rev-vdW-DF2 predicts that the band of the antisymmetric Si-C stretch of CH3 bonded to Si (mixed with the rock of CH3 bonded to Si; skeletal bend at Si bonded to two C and two O; one mode per cell) at the reacting site after the step O-H* + O-SiMe2(NMe2)* → (O)2SiMe2* + HNMe2 (earlier: SiMe2(NMe2)2 binds at O-H and loses NMe2 as HNMe2) on a-InGaZnO4 with 6.9 surface OH sites per nm² (1.2 nm² per periodic cell) (remark: one small patch, and a learned potential made the glass; the product may have lower forms) has a mean internuclear distance r of the bonds taking part in the stretch of 1.877 Å.